Task: estimate the r²SCAN result for a (100)-oriented CoPdNi₂ surface (I4̄m2) (7.1 Å film).
Answer: work function 4.7 eV

Task: estimate the rVV10 result for the (100) surface of CaMnIrGe2 (I-4m2) (8.0 Å film) (remark: doubtful: it includes the strain energy of another functional's geometry).
Answer: E_surf 1.4 J/m2

Task: estimate the HSE06 result for a (010)-oriented K₂CdSbH surface (P2₁/m) (9.6 Å film).
Answer: theoretical band gap 1.9 eV

Q: What does HSE06 give for a (010)-oriented ScBi₃O₆ surface (P2₁/c) (6.2 Å film)?
A: The E_surf is 0.4 J/m2.

Task: estimate the PBEsol result for Ba on the La site (Ba(La)) in MgLaYAl (F4̄3m) (1 in 8).
Answer: ΔE_sub 0.9 eV

Q: What does LDA give for AgCuBiO₄ (Imma)?
A: The density of states N(E) averaged over approximately EF ± 0.4 eV is 0.468 states/eV per atom and the max. atomic spin moment ms is 0.000 Bohr magnetons.

Q: What does r²SCAN give for a (112̄0)-oriented ordered Mg₀.₅Cd₀.₅Se₀.₇₅Te₀.₂₅ surface (R3m) (8.7 Å film)?
A: The E_surf is 0.4 J/m2.

Q: What does HISS give for a (101̄0)-oriented PdSn surface (P6₃/mmc) (14.1 Å film)?
A: The density of states N(E) averaged over approximately EF ± 0.2 eV is 0.447 states/eV per atom.